Computed values

- wurtz-stannite Cu<sub>2</sub>MgSe<sub>4</sub>Si, C at the Si position (CSi), 1 in 4: RS-DDH+SOC computed widest gap near the Fermi level 1.897 eV, computed gap between filled and empty levels 1.897 eV
- O<sub>2</sub>Si (Ama2): DD-r2SCANH computed widest gap near the Fermi level 10.62 eV, computed gap between filled and empty levels 10.62 eV [experiment: O2Si (phase not stated): band gap 9.0 eV (indirect)]
- Ag<sub>2</sub>HgSe<sub>2</sub>SnTe<sub>2</sub> (C2): HSE06 computed widest gap near the Fermi level 0.381 eV, computed gap between filled and empty levels 0.381 eV
- cubic BaO<sub>3</sub>Zr (Pm-3m), Co at the Zr position (CoZr), 1 in 8: LDA (remark: doubtful) computed widest gap near the Fermi level 1.329 eV, computed gap between filled and empty levels 0.000 eV [experiment: undoped BaO3Zr (cubic perovskite, Pm-3m): band gap 5.3 eV]
- Ba<sub>3</sub>NaO<sub>6</sub>Sb (R-3c): HSE06 computed widest gap near the Fermi level 4.688 eV, computed gap between filled and empty levels 4.688 eV
- S<sub>10</sub>Sn<sub>3</sub>Zr<sub>2</sub> (P-3m1): AK13 computed widest gap near the Fermi level 1.692 eV, computed gap between filled and empty levels 1.692 eV
- SiC (P3m1), Nb substituting for Si (site 3 of 5), 1 in 35: MN15 computed widest gap near the Fermi level 2.649 eV, computed gap between filled and empty levels 0.000 eV, net spin moment of the cell 1 μB, largest spin moment on one atom 0.603 μB [experiment: undoped SiC (4H, P63mc): band gap 3.2 eV (300 K)]
- LaAlTe2 (Pm): AM05 computed widest gap near the Fermi level 0.288 eV, computed gap between filled and empty levels 0.288 eV
- Al<sub>2</sub>MgSe<sub>4</sub> (I-4), neutral Se self-interstitial (Se<sub>i</sub>), 56-atom cell: r2SCAN+D4 computed widest gap near the Fermi level 2.724 eV, computed gap between filled and empty levels 2.724 eV
- scheelite-type BaO<sub>4</sub>W (I4<sub>1</sub>/a), Cu at the W position (CuW), 12.5% Cu: HSE06 (remark: doubtful) computed widest gap near the Fermi level 2.334 eV
- Ga2S2Se (I41md), neutral Ga vacancy, 40-atom cell: evGW0@r2SCAN computed widest gap near the Fermi level 2.258 eV, computed gap between filled and empty levels 2.258 eV
- SrAg2SnS3Se (P1), neutral S interstitial, 32-atom cell: DD-r2SCANH computed widest gap near the Fermi level 1.592 eV, computed gap between filled and empty levels 1.592 eV